DFT results

According to DFT-r2SCAN, MoNi (P4/mmm) has a room-temperature resistivity of 16.2 μΩ-cm.
At the DFT-r2SCAN level, N2 Ta1 Ti1 (No. 157) shows a room-temperature resistivity of 84.4 μΩ-cm.
At the DFT-r2SCAN level, Ge2 Mo1 Si4 Ti2 (No. 21) shows a room-temperature resistivity of 18.7 μΩ-cm.
According to DFT-r2SCAN, La4 P3 Se1 (No. 139) has a room-temperature resistivity of 24.0 μΩ-cm.
According to DFT-r2SCAN, Cu7 Ge1 (No. 225) has a room-temperature resistivity of 6.3 μΩ-cm.
According to DFT-r2SCAN, Ga1 Zn1 Zr1 (No. 12) has a room-temperature resistivity of 26.7 μΩ-cm.
At the DFT-PBEsol level, Al1 Cu2 Ni1 (No. 25) shows a room-temperature resistivity of 5.6 μΩ-cm.
According to DFT-PBEsol, Ga2 Li1 Ru1 (No. 225) has a room-temperature resistivity of 18.7 μΩ-cm.
According to DFT-PBEsol, Hf1 Mo1 N3 Zr1 (No. 187) (remark: doubtful) has a room-temperature resistivity of 145.3 μΩ-cm.
At the DFT-PBEsol level, Al5 Cu2 Ru3 (No. 123) shows a room-temperature resistivity of 12.3 μΩ-cm.
According to DFT-r2SCAN, Ag2 La1 Mg1 (No. 166) has a room-temperature resistivity of 28.3 μΩ-cm.
At the DFT-PBEsol level, titanium monoboride (No. 141) shows a room-temperature resistivity of 20.3 μΩ-cm. Experimentally, TiB (rhombic, Pnma) has a resistivity of 40 μΩ cm.
According to DFT-r2SCAN, NbCu2Zn3 (P4/mmm) has a room-temperature resistivity of 11.0 μΩ-cm.
At the DFT-PBEsol level, Al3 Ga2 Ir1 Sc3 (No. 189) shows a room-temperature resistivity of 29.3 μΩ-cm.
At the DFT-r2SCAN level, Cu1 Nb1 Ti1 (No. 129) shows a room-temperature resistivity of 27.4 μΩ-cm.
According to DFT-r2SCAN, Sb1 Ta1 Y1 (No. 129) has a room-temperature resistivity of 19.6 μΩ-cm.
According to DFT-PBEsol, Nb1 Ni4 (No. 87) has a room-temperature resistivity of 42.3 μΩ-cm.
At the DFT-PBEsol level, Ta3Pd (Pm-3n) shows a room-temperature resistivity of 113.7 μΩ-cm.
According to DFT-r2SCAN, MgAl4 (I4/m) has a room-temperature resistivity of 3.8 μΩ-cm.
At the DFT-PBEsol level, Ge1 Ni3 (No. 194) shows a room-temperature resistivity of 12.4 μΩ-cm.
At the DFT-r2SCAN level, ordered In0.5Ga0.5Te (No. 123) (at 3 GPa) shows a room-temperature resistivity of 22.8 μΩ-cm.
At the DFT-r2SCAN level, Zr2N (P-31m) shows a room-temperature resistivity of 124.3 μΩ-cm.
According to DFT-r2SCAN, N6 Nb1 Ti2 V3 (No. 146) (remark: doubtful: differences from other cells or methods may come from unequal k-meshes, smearings or other settings) has a room-temperature resistivity of 60.5 μΩ-cm.
At the DFT-r2SCAN level, Cd1 Ru2 Y3 (No. 123) (remark: doubtful) shows a room-temperature resistivity of 15.8 μΩ-cm.